crystal, symmetry, functional, volume per atom [Å3/atom]
TiIrAgCu, F-43m, rMS-RPBEl, 15
Al1 Cu1 Pt2, #123, OFR2, 14